DFT results

With PET-OMat-S (machine-learned potential), we obtain for I_Cl in K2O6BrCl (R3m) (1 out of 4) (remark: doubtful: it relaxed to a cell whose proportions differ from the given one's by over 8%) a substitution energy E_sub of -1.04 eV.
Calculations on B_Si in Si4C3Ge (P-43m) (1 out of 32) with DFT-PBEsol (remark: doubtful: it includes the strain energy of another functional's geometry) yield a substitution energy E_sub of 1.49 eV.
With SevenNet-0 (machine-learned potential), we obtain for Ga_Ge in rutile germanium(IV) oxide (1 out of 8) a substitution energy E_sub of 1.24 eV.
With PBE+D3(BJ), we obtain for Ta_Hf in HfZr2Se6 (hafnium zirconium selenide) (P-1) (1 out of 4) (remark: doubtful) a substitution energy E_sub of 1.81 eV.
Calculations on Pb_Bi in a sheet of BiSbTe3 (1 out of 4) with DFT-PBE (remark: doubtful: it includes the strain energy of another functional's geometry) yield a substitution energy E_sub of 0.35 eV.
With DFT-PBEsol, we obtain for B substituting for Si in GeSiO4 (Cmmm) (1 in 4) (remark: doubtful: it includes the strain energy of another functional's geometry) a substitution energy E_sub of 5.13 eV.
With PET-OMat-S (machine-learned potential), we obtain for Zn_In (site 3 of 3) in InGaP2 (indium gallium phosphide) (P3m1) (1 out of 9) a substitution energy E_sub of 0.19 eV.
Calculations on Ge substituting for Al (site 2 of 4) in YGaAl4N6 (Cm) (1 in 8) with DFT-PBE yield a substitution energy E_sub of 3.96 eV.
With PET-MAD-S 1.6+D3(BJ) (machine-learned potential), we obtain for Pb substituting for As (next to 6 Te) in As2Te3 (C2/m) (1 in 12) a substitution energy E_sub of -0.58 eV.
With DFT-PBEsol, we obtain for Mg_Ga in InGaAl2N4 (indium gallium aluminum nitride) (Pm) (1 out of 4) a substitution energy E_sub of 1.17 eV.
With DFT (LDA), we obtain for B_C (next to 3 Si and 1 Sn) in GeSi2C2Sn (P3m1) (1 out of 8) (remark: doubtful: it includes the strain energy of another functional's geometry) a substitution energy E_sub of -1.44 eV.
With DFT-PBEsol, we obtain for Zr_Ta in Sr2TiTaO6 (strontium titanium tantalum oxide) (I4/m) (1 out of 4) (remark: doubtful) a substitution energy E_sub of -1.50 eV.
Calculations on Mg_In (next to 2 As and 2 Sb) in In2Al2AsSb3 (Pmm2) (1 out of 8) with DFT-PBEsol yield a substitution energy E_sub of -0.02 eV.
With DFT-PBE, we obtain for Cl substituting for O (site 3 of 3) in Ta2O5 (Cmmm) (1 in 20) a substitution energy E_sub of 3.47 eV.
Calculations on C_N in Na2NBr (P-6m2) (1 out of 8) with DFT (LDA) (remark: doubtful: it includes the strain energy of another functional's geometry) yield a substitution energy E_sub of 0.92 eV.
With DFT-PBE, we obtain for Bi substituting for Si (site 2 of 4) in GeSi4C5 (P3m1) (1 in 16) a substitution energy E_sub of 6.03 eV.
Calculations on Ni_Co in intermetallic Fe5Co3 (Im-3m) (1 out of 12) with AM05 (remark: doubtful: it includes the strain energy of another functional's geometry) yield a substitution energy E_sub of 0.31 eV.
With DFT-PBE, we obtain for Nb substituting for Ti in HfTiSi4 (F222) (1 in 6) a substitution energy E_sub of -0.15 eV.
Calculations on Cl substituting for O (6-fold site) in Sr2GaTaO6 (I4/m) (1 in 24) with DFT-r2SCAN (remark: doubtful: it includes the strain energy of another functional's geometry) yield a substitution energy E_sub of 5.84 eV.
Calculations on Cl_Se (site 1 of 4) in WSSe (P3m1) (1 out of 12) with AM05 (remark: doubtful: it includes the strain energy of another functional's geometry) yield a substitution energy E_sub of 1.35 eV.
With DFT-PBEsol, we obtain for Ti_Hf in HfNbAlC (hafnium niobium aluminum carbide) (P-3m1) (1 out of 8) a substitution energy E_sub of -0.04 eV.
Calculations on S substituting for Br in CrAsBr (P3m1) (1 in 9) with MACE-MPA-0 (machine-learned potential) (remark: doubtful: it includes the strain energy of another functional's geometry) yield a substitution energy E_sub of 0.49 eV.
With DFT (LDA), we obtain for Pb_Bi in Zr2Rh2BiSb (zirconium rhodium bismuth antimonide) (R3m) (1 out of 4) (remark: doubtful: it includes the strain energy of another functional's geometry) a substitution energy E_sub of 0.86 eV.
With PET-OMAD-S (machine-learned potential), we obtain for Ge_Sn in vacancy-ordered double perovskite dicesium tin hexaiodide (1 out of 4) a substitution energy E_sub of 1.10 eV.
With DFT-PBE, we obtain for Li substituting for Na (9-fold site) in Na6S5O (P3) (1 in 18) (remark: doubtful: it includes the strain energy of another functional's geometry) a substitution energy E_sub of -0.11 eV.
Calculations on Zr_Bi in SnBiSbTe4 (R3m) (1 out of 4) with DFT-r2SCAN (remark: doubtful: it includes the strain energy of another functional's geometry) yield a substitution energy E_sub of -1.42 eV.
With PET-OMat-S (machine-learned potential), we obtain for As_Si (site 3 of 4) in ZrPt3Si4 (zirconium platinum silicide) (Pm) (1 out of 16) a substitution energy E_sub of 0.20 eV.
With DFT (LDA), we obtain for Bi_Si in ThRh2Si2 (thorium rhodium silicide) (I4/mmm) (1 out of 10) (remark: doubtful: it includes the strain energy of another functional's geometry) a substitution energy E_sub of 2.67 eV.
Calculations on Sb_Se (site 1 of 3) in Mg4SSe3 (R3m) (1 out of 12) with PW91 (remark: doubtful: it includes the strain energy of another functional's geometry) yield a substitution energy E_sub of 3.44 eV.
Calculations on Se_Sb (next to 2 Ga and 2 In) in In2GaSb3 (indium gallium antimonide) (Cm) (1 out of 15) with PET-MAD-S 1.6 (machine-learned potential) yield a substitution energy E_sub of -0.29 eV.
Calculations on Sc_Nb in intermetallic NbCu (P63/mmc) (1 out of 16) with PET-MAD-S 1.6 (machine-learned potential) (remark: doubtful: it relaxed to a cell whose proportions differ from the given one's by over 8%) yield a substitution energy E_sub of -1.07 eV.
Calculations on In_Si in YNi2Si2 (yttrium nickel silicide) (I4/mmm) (1 out of 10) with DFT-PBEsol yield a substitution energy E_sub of 1.85 eV.